Relaxed structures from a DFT study of the etch step Cl2(g) → Cl (on 1 As) + Cl (on 1 In) (Cl2 breaking its Cl-Cl bond) on bare InAs(110)

They can include metastable forms, forms that only their symmetry keeps from distorting, and reference structures, such as a clean host or a free molecule. Many lattices were held, and may come from another functional. Learned potentials proposed many of the starting structures, and made any amorphous part.

A slab (30 As, 2 Cl and 30 In atoms), relaxed in r2SCAN+rVV10 with the first 24 atoms held:
62
Lattice="12.9027 0 0 0 12.1648 0 0 0 25" pbc="T T F"
As 2.15 1.718 6.001
As 6.451 1.719 6
As 10.752 1.718 6.001
As 2.151 7.801 6
As 6.451 7.801 6
As 10.752 7.801 6
In 0 0.429 6.724
In 4.301 0.43 6.723
In 8.601 0.43 6.723
In 0 6.512 6.723
In 4.301 6.512 6.723
In 8.602 6.512 6.723
In 2.15 3.001 8.326
In 6.451 3 8.326
In 10.753 3.001 8.326
In 2.151 9.083 8.326
In 6.451 9.083 8.326
In 10.752 9.083 8.326
As 0 4.536 8.421
As 4.301 4.535 8.42
As 8.602 4.535 8.42
As 0 10.617 8.421
As 4.301 10.618 8.421
As 8.602 10.618 8.421
As 6.45 1.535 10.547
As 10.733 1.515 10.545
As 2.148 7.596 10.522
As 2.154 1.539 10.568
In 4.324 6.086 10.554
In 8.599 6.084 10.563
In 12.878 6.078 10.553
As 10.746 7.644 10.578
As 6.458 7.651 10.589
In 4.304 12.142 10.593
In 8.583 12.128 10.592
In 12.9 12.15 10.587
As 0.016 4.431 12.622
In 2.188 9.191 12.622
As 4.302 4.506 12.673
As 8.602 4.52 12.681
In 10.732 2.941 12.783
In 6.458 2.95 12.794
In 6.408 9.121 12.829
In 10.734 9.104 12.812
As 8.582 10.639 12.785
As 12.894 10.631 12.763
As 4.312 10.706 12.785
In 2.197 2.891 12.873
In 12.567 6.304 14.337
In 4.574 6.379 14.435
In 8.562 6.469 14.398
In 0.05 0.443 14.494
In 8.577 0.487 14.487
As 2.089 7.399 14.643
In 4.366 0.226 14.871
As 10.777 1.738 15.143
As 6.464 1.822 15.137
As 2.19 1.718 15.209
As 10.683 7.808 15.172
As 6.503 7.858 15.217
Cl 1.878 8.784 16.329
Cl 4.74 10.851 16.68

A slab (30 As, 2 Cl and 30 In atoms), relaxed in r2SCAN+rVV10 with the first 24 atoms held:
62
Lattice="12.9027 0 0 0 12.1648 0 0 0 25" pbc="T T F"
As 2.15 1.718 6.001
As 6.451 1.719 6
As 10.752 1.718 6.001
As 2.151 7.801 6
As 6.451 7.801 6
As 10.752 7.801 6
In 0 0.429 6.724
In 4.301 0.43 6.723
In 8.601 0.43 6.723
In 0 6.512 6.723
In 4.301 6.512 6.723
In 8.602 6.512 6.723
In 2.15 3.001 8.326
In 6.451 3 8.326
In 10.753 3.001 8.326
In 2.151 9.083 8.326
In 6.451 9.083 8.326
In 10.752 9.083 8.326
As 0 4.536 8.421
As 4.301 4.535 8.42
As 8.602 4.535 8.42
As 0 10.617 8.421
As 4.301 10.618 8.421
As 8.602 10.618 8.421
As 6.45 1.512 10.518
As 2.155 7.62 10.546
As 10.773 7.596 10.541
In -0.001 0.002 10.564
In 4.272 0.004 10.557
As 2.14 1.571 10.59
As 10.755 1.561 10.575
In 0.022 6.046 10.592
In 4.3 6.064 10.592
In 8.605 6.074 10.581
As 6.448 7.629 10.571
In 8.622 12.159 10.556
In 6.418 3.117 12.608
As 8.582 10.515 12.627
As 4.302 10.597 12.681
As 12.897 10.6 12.678
In 2.202 3.042 12.83
In 10.774 3.023 12.809
As 0.024 4.557 12.784
As 4.296 4.631 12.784
As 8.616 4.553 12.753
In 2.144 9.038 12.793
In 10.767 9.02 12.781
In 6.401 8.979 12.879
In 8.932 0.229 14.337
In 4.024 0.307 14.443
In 0.031 0.386 14.392
In 8.549 6.521 14.492
In 0.024 6.566 14.487
As 6.511 1.332 14.633
In 4.227 6.313 14.87
As 10.725 7.814 15.139
As 2.133 7.911 15.137
As 10.818 1.732 15.17
As 2.085 1.778 15.216
As 6.411 7.797 15.21
Cl 6.75 2.751 16.288
Cl 3.825 4.756 16.66

A slab (30 As, 2 Cl and 30 In atoms), relaxed in r2SCAN+rVV10 with the first 24 atoms held:
62
Lattice="12.9027 0 0 0 12.1648 0 0 0 25" pbc="T T F"
As 2.15 1.718 6.001
As 6.451 1.719 6
As 10.752 1.718 6.001
As 2.151 7.801 6
As 6.451 7.801 6
As 10.752 7.801 6
In 0 0.429 6.724
In 4.301 0.43 6.723
In 8.601 0.43 6.723
In 0 6.512 6.723
In 4.301 6.512 6.723
In 8.602 6.512 6.723
In 2.15 3.001 8.326
In 6.451 3 8.326
In 10.753 3.001 8.326
In 2.151 9.083 8.326
In 6.451 9.083 8.326
In 10.752 9.083 8.326
As 0 4.536 8.421
As 4.301 4.535 8.42
As 8.602 4.535 8.42
As 0 10.617 8.421
As 4.301 10.618 8.421
As 8.602 10.618 8.421
As 2.166 1.48 10.521
As 6.466 1.523 10.543
In 8.601 6.102 10.545
As 6.444 7.631 10.546
As 10.755 1.526 10.559
In 4.277 6.109 10.551
In 12.899 6.085 10.577
As 2.127 7.672 10.602
As 10.751 7.655 10.586
In 4.337 12.133 10.583
In 8.611 12.128 10.588
In 12.893 12.129 10.582
As 8.553 4.519 12.638
In 2.205 2.979 12.672
As 12.898 4.489 12.707
As 4.299 4.556 12.677
As 4.31 10.602 12.719
In 6.402 2.981 12.752
In 10.688 3.023 12.761
In 6.436 9.013 12.815
As 8.557 10.618 12.762
As 12.893 10.648 12.779
In 2.157 9.083 12.898
In 10.735 9.09 12.853
In 12.545 0.546 14.325
In 8.453 0.473 14.42
In 8.616 6.443 14.376
In 0.014 6.471 14.404
In 4.315 6.488 14.44
In 4.883 11.983 14.847
As 10.501 1.838 15.15
As 6.389 1.869 15.137
As 1.484 2.251 15.106
As 6.493 7.731 15.144
As 10.754 7.737 15.133
As 2.15 7.753 15.185
Cl 2.635 0.463 16.019
Cl 5.235 10.528 16.706
